We ran ωB97M-V//ωB97X-D3(BJ) on gaseous TiCl4(NH3) (name: amminetetrachlorotitanium) (remark: not checked against measurements) and found that its vertical ionization potential is 10.88 eV, its adiabatic ionization energy (AIE) is 9.86 eV and its VEA is 2.30 eV.
We ran DFT (r2SCAN) on oxygen-vacancy–nitrogen complex near the interface of an amorphous SiO2 film on amorphous InGaZnO4 (1.2 Å into the amorphous InGaZnO4 from interface 2) (remark: one site in one model; an unsure charge correction; not checked against measurements) and found that its binding energy of N relative to a free N atom (positive if bound), charge state -1 before and after binding is 5.85 eV.
We ran optB88-vdW//rev-vdW-DF2 on the reaction Ta(NH3)F4* → Ta(NH2)F4* + H* on N-terminated ε-TaN(10-11) (remark: the same calculation in rev-vdW-DF2 missed its lab check) and found that its activation barrier relative to the adsorbed reactant is 1.23 eV.
When adsorbed NH2 on bare W(110) (coverage 0.88 per nm², intact) is calculated with vdW-DF2 (remark: the same calculation in r2SCAN+rVV10 missed its lab check; at best metastable, as a reacted form is lower in r2SCAN+rVV10), the electronic adsorption energy ΔE_ads, exothermic negative is -3.40 eV.
We ran r²SCAN+rVV10//rev-vdW-DF2 on the surface reaction CH3CCHCCH2_ads → CH3CCH_ads + CH2C_ads at the Al/Rh-terminated (110) surface of RhAl (remark: the same calculation in rev-vdW-DF2 missed its lab check; the barrier may be too low, as DFT didn't follow the whole path) and found that its activation barrier relative to the adsorbed reactant is 1.31 eV.
We ran DFT (r2SCAN) on O-site vacancy in 1:2 In:Zn amorphous oxide (cation atomic ratio) (mean over sites) (remark: a learned potential made the glass; not checked against measurements) and found that its minimum one-hop energy barrier for vacancy migration, charge +2 is 0.48 eV.
We ran PBE0-D3(BJ)/SMD//B3LYP-D4 on H2O + SiH2(GeH3)2 → SiH(OH)(GeH3)2 + H2 (in water) (undissociated molecules at 1 mol/L in pure water, no explicit solvent) (remark: checked against only a few measurements) and found that its Gibbs free energy change for the reaction at 25 °C is -37.1 kJ mol⁻¹.
We ran r²SCAN+rVV10 on the etch step *AlBr + *Br → AlBr2(g) (the Al is an adatom, and takes Br from the terrace) on RuAl(110) at a terrace Br density of 1.0 per nm² (1.00 nm² cell) (remark: not checked against measurements; r2SCAN+rVV10's magnetism here may be an artefact; the open-shell product is less sure) and found that its overall reaction energy to the desorbed products is 4.24 eV.